1. tetragonal WRhCo2 (space group P4/mmm), with the lattice vectors of TaRhCo2: PBE ωp ∥ c 4.035 eV, ρ0λ averaged over transport directions 14.88 10⁻¹⁶ Ω m², ρ0λ within the basal plane 16.09 10⁻¹⁶ Ω m², ρλ figure of merit for c-axis transport 12.93 10⁻¹⁶ Ω m²
2. tetragonal ordered AlP0.8As0.2 (space group I-4), biaxial ε∥ = -1%, (001) plane: PBEsol cell length a 8.627 angstrom, lattice parameter c 5.568 angstrom, density 2.675 g/cm³, average nearest-neighbor distance 2.369 angstrom, min. P–1NN distance 2.361 angstrom, longest P bond length in the first coordination shell 2.367 angstrom
3. rhombohedral Au4SnSb (space group R3), at 8 GPa: PBE volume per atom 19.7 Å^3/atom
4. trigonal GaAlPSb (space group P3m1): PBEsol lowest ω_opt(Γ) (< 0 if imaginary) 48.17 1/cm
5. tetragonal SrCa6Ge (space group P4/mmm), with the lattice vectors of SrCa6Pb: PBE (remark: doubtful: the k-mesh, or the interpolation on it, may be too coarse) density of states N(E) averaged over approximately EF ± 0.2 eV 0.848 states/eV per atom
6. monoclinic ZnSiO3 (space group C2/m), biaxial ε∥ = -0.8%, (010) plane: vdW-DF2 energy relative to the unstrained structure 1.849 meV/atom, ⟨σ∥⟩ (tension positive) -2.916 GPa
7. tetragonal HfGeO4 (space group I-4m2): PBE density 6.913 g/cm³, average nearest-neighbor distance 1.950 angstrom, cell length a 3.852 angstrom, lattice parameter c 10.20 angstrom, average nearest-neighbor distance at the 6-coordinate Ge site 1.948 angstrom
8. rhombohedral ordered Ge0.25Si0.75 (space group R3m), (0001) in-plane biaxial strain of +4.5%, no out-of-plane cell relaxation: PBE average nearest-neighbor distance 2.429 angstrom, min. Si–1NN distance 2.393 angstrom, longest Si bond length in the first coordination shell 2.496 angstrom